* InGaBi2 (P3m1): PBEsol E$_{f}$ 0.09 eV atom⁻¹
* ordered Zn$_{0.5}$Hg$_{0.5}$Cl$_{2}$ (P-4m2): PBEsol+D3(BJ) (remark: doubtful: it includes the strain energy of another functional's geometry) E$_{f}$ -0.93 eV atom⁻¹
* L11 CuNi: PBEsol E$_{f}$ 0.01 eV atom⁻¹
* W2Hf2Se7Te (P3m1): PBE+D3(BJ) E$_{f}$ -0.74 eV atom⁻¹
* Mg3Zn4O7 (Cm), Cm order with 52% unlike pairs: MACE-MPA-0 (machine-learned potential) E$_{f}$ -2.08 eV atom⁻¹
* Ag4Se3 (R-3m): PBEsol E$_{f}$ 0.02 eV atom⁻¹
* NbBiSr$_{2}$O$_{6}$ (P4/mmm): r2SCAN E$_{f}$ -2.46 eV atom⁻¹
* MoSi2-type AlAu$_{2}$: PBEsol+D3(BJ) E$_{f}$ -0.37 eV atom⁻¹ [experimental value: AlAu2 (phase not stated): formation enthalpy = -25 kcal/mol (298 K)]
* PbTiNi$_{4}$O$_{8}$ (F-43m): r2SCAN (remark: not the ground state) E$_{f}$ -1.59 eV atom⁻¹
* Ge3C (P21/m): r2SCAN E$_{f}$ 0.85 eV atom⁻¹
* Au$_{2}$PtAg (P-6m2): LDA E$_{f}$ 0.00 eV atom⁻¹
* BaMn2Sb2O7 (C2): PBE+U E$_{f}$ -2.06 eV atom⁻¹
* LuAP (R-3): SevenNet-0 (machine-learned potential) E$_{f}$ -3.29 eV atom⁻¹
* AgLiClBr (P4/mmm): PBEsol E$_{f}$ -1.06 eV atom⁻¹
* PtIrMo$_{4}$Nb$_{2}$ (Pm): PET-OMAD-S (machine-learned potential) E$_{f}$ -0.22 eV atom⁻¹
* SnCdS$_{2}$ (P4mm): r2SCAN (remark: doubtful: it includes the strain energy of another functional's geometry) E$_{f}$ -0.34 eV atom⁻¹